YMg4Zn2 [P4_2/mnm]; r²SCAN; field gradient Vzz (Zn): 2.67 ×10²¹ V/m²; field gradient's asymmetry (Zn): 0.32; quadrupole coupling size (Zn): 7.87 MHz; highest NQR line (Zn): 2.32 MHz
V4W5Mo [C2/m]; r²SCAN; field gradient Vzz (Mo): -2.43 ×10²¹ V/m²; field gradient's asymmetry (Mo): 0.21; quadrupole coupling size (Mo): 1.29 MHz; highest NQR line (Mo): 0.384 MHz
grossular (Ca3Al2Si3O12); r²SCAN; field gradient Vzz (Ca): -3.72 ×10²¹ V/m²; field gradient's asymmetry (Ca): 0.11; quadrupole coupling size (Ca): 3.67 MHz; highest NQR line (Ca): 0.786 MHz; field gradient Vzz (Al): 0.98 ×10²¹ V/m²; field gradient's asymmetry (Al): 0.00
KAtCl4 [I4/mcm]; r2SCAN+rVV10; field gradient Vzz (Cl): 20.9 ×10²¹ V/m²; field gradient's asymmetry (Cl): 0.02; quadrupole coupling size (Cl): 41.3 MHz; highest NQR line (Cl): 20.6 MHz
Ca2CoRu3B4 [P-4m2]; r²SCAN; field gradient Vzz (Ca): -4.53 ×10²¹ V/m²; field gradient's asymmetry (Ca): 0.23; quadrupole coupling size (Ca): 4.47 MHz; highest NQR line (Ca): 0.954 MHz; field gradient Vzz (Co): -0.67 ×10²¹ V/m²; field gradient's asymmetry (Co): 0.00
K3Na3SrI8 [R-3m]; r2SCAN+rVV10; field gradient Vzz (K): -0.53 ×10²¹ V/m²; field gradient's asymmetry (K): 0.61; quadrupole coupling size (K): 0.778 MHz; highest NQR line (K): 0.413 MHz; field gradient Vzz (Na): -0.048 ×10²¹ V/m²; field gradient's asymmetry (Na): 0.55
Pd8PtIn2 [C2/m]; r²SCAN; field gradient Vzz (In): 4.35 ×10²¹ V/m²; field gradient's asymmetry (In): 0.98; quadrupole coupling size (In): 81.3 MHz; highest NQR line (In): 12.4 MHz
NbVS4 [Pm]; r2SCAN+rVV10; field gradient Vzz (Nb): -9.51 ×10²¹ V/m²; field gradient's asymmetry (Nb): 0.20; quadrupole coupling size (Nb): 73.6 MHz; highest NQR line (Nb): 12.2 MHz; field gradient Vzz (V): -4.86 ×10²¹ V/m²; field gradient's asymmetry (V): 0.58
Y3Ag2Ga3 [Cmcm]; r²SCAN; field gradient Vzz (Ag): 7.16 ×10²¹ V/m²; field gradient's asymmetry (Ag): 0.14
Rh2MnAl [P4/mmm]; r²SCAN; field gradient Vzz (Rh): 0.63 ×10²¹ V/m²; field gradient's asymmetry (Rh): 0.26; field gradient Vzz (Mn): 0.56 ×10²¹ V/m²; field gradient's asymmetry (Mn): 0.34; quadrupole coupling size (Mn): 4.47 MHz; highest NQR line (Mn): 1.31 MHz
Sr2UVS6 [P-1]; r²SCAN; field gradient Vzz (Sr): -3.49 ×10²¹ V/m²; field gradient's asymmetry (Sr): 0.56; quadrupole coupling size (Sr): 25.7 MHz; highest NQR line (Sr): 4.18 MHz; field gradient Vzz (V): 5.43 ×10²¹ V/m²; field gradient's asymmetry (V): 0.85
Cs2Cu2Si8O19 [P2_1/m]; r2SCAN+U; field gradient Vzz (Cu): -10.9 ×10²¹ V/m²; field gradient's asymmetry (Cu): 0.04; quadrupole coupling size (Cu): 58.1 MHz; highest NQR line (Cu): 29.0 MHz